Calculated properties

Compound	Case	Method	Remark	In 1s binding energy shift in the initial-state approximation, relative to the In mean in the pristine film [eV]	Initial-state indium 1s core-electron binding energy minus that of the same atom without the defect [eV]
amorphous InGaZnO4 of low density (5.24 g/cm³)	In atom (bonded to 4 O; to 5 O without the defect; 3.75 Å from the defect) at interstitial H (charge -1; as a hydroxyl; nearest metals Ga at 2.4 Å, Zn at 2.5 Å, Ga at 3.1 Å, Ga at 3.6 Å and Zn at 3.6 Å)	DFT (r2SCAN)	not checked against measurements; a learned potential made the glass; it may ionize in a larger cell; metals trap two of the electrons, and in HSE06 such forms are almost never as stable as charge +1; includes a lasting rearrangement of the glass; without the cell's charged background, about 0.2 eV higher per unit of positive charge; with the core hole its sign may differ	0.36	0.04